Simulation summary

According to PBEsol+SOC, the lithium yttrium indium phosphide LiYInP₂ (Pmmm, No. 47) (remark: doubtful: the k-mesh, or the interpolation on it, may be too coarse) has a density of states within about 0.2 eV of the Fermi energy of 0.311 states/eV per atom. According to RPBE, Fe3NiN (Pm-3m) has a density of states within about 0.2 eV of the Fermi energy of 0.935 states/eV per atom, a spin polarization near the Fermi level of -69.22 % and a maximum atom-resolved spin moment of 2.500 μB. According to PBEsol, the indium sulfide InS (Fm3̄m, No. 225) has a density of states within about 0.2 eV of the Fermi energy of 0.487 states/eV per atom, an average vF of 7.900 10⁵ m/s and a ΔE relative to Pnnm of 65.47 meV atom⁻¹. At the PBE level, the titanium aluminum carbide Ti₅Al₂C₃ (R3̄m, No. 166) shows a density of states within about 0.2 eV of the Fermi energy of 0.343 states/eV per atom. At the PBE level, beta-tin Si (I4₁/amd, No. 141) shows a density of states within about 0.2 eV of the Fermi energy of 0.349 states/eV per atom and an average vF of 12.80 10⁵ m/s. At the LDA (VWN) level, Heusler YbAu₂In ((111) biaxial strain, ε = -0.75%) shows a density of states within about 0.2 eV of the Fermi energy of 1.153 states/eV per atom and an average vF of 3.378 10⁵ m/s. At the LAK level, the Ni-V compound NiV₂ (Fm3̄m, No. 225) shows a density of states within about 0.2 eV of the Fermi energy of 1.825 states/eV per atom. At the PBEsol level, TiTa2C2Si (P-3m1) shows a density of states within about 0.2 eV of the Fermi energy of 0.599 states/eV per atom. According to AM05, the Pt-Fe compound PtFe₂ (P3̄m1, No. 164) has a density of states within about 0.2 eV of the Fermi energy of 1.138 states/eV per atom, an average vF of 2.706 10⁵ m/s, a spin polarization near the Fermi level of -69.52 % and a maximum atom-resolved spin moment of 2.766 μB. According to WC, NbN (Fm-3m) (at 12 GPa) has a density of states within about 0.2 eV of the Fermi energy of 0.436 states/eV per atom and an average vF of 8.795 10⁵ m/s. At the r2SCAN+D3(BJ)-ATM level, Si₄C₃Ge (Pm, No. 6) (+2% biaxial strain parallel to (001), zero out-of-plane strain) shows a density of states within about 0.2 eV of the Fermi energy of 0.100 states/eV per atom. At the rev-vdW-DF2 level, B2 AlCo (Pm3̄m, No. 221) shows a density of states within about 0.2 eV of the Fermi energy of 0.436 states/eV per atom and an average vF of 3.148 10⁵ m/s. At the rSCAN level, SnSi3C2Ge2 (Pmm2) (+1.6% biaxial strain in the (001) plane) shows a density of states within about 0.2 eV of the Fermi energy of 0.211 states/eV per atom. At the PBE level, Si₄Ge₃Sn (P3m1, No. 156) shows a density of states within about 0.2 eV of the Fermi energy of 0.084 states/eV per atom. According to rVV10, the zirconium silver germanide Zr₃Ag₄Ge₂ (P6̄2m, No. 189) ((0001) biaxial strain, ε = -2%) has a density of states within about 0.2 eV of the Fermi energy of 0.418 states/eV per atom. At the PBE level, the manganese mercury telluride Mn₃HgTe₄ (P4̄3m, No. 215) (under 2 GPa pressure) (remark: doubtful) shows a density of states within about 0.2 eV of the Fermi energy of 0.273 states/eV per atom and a spin polarization near the Fermi level of -24.51 %.